DFT results

When HfTi2C2(11-20) surface [R-3m] (d_slab = 7.9 Å) is calculated with HSE06, the density of states within about 0.2 eV of the Fermi level is 0.422 states/eV per atom.
When ZrAu2 [I4/mmm] is calculated with LDA, the density of states within about 0.2 eV of the Fermi level is 0.582 states/eV per atom and the mean Fermi velocity is 2.430 10⁵ m/s.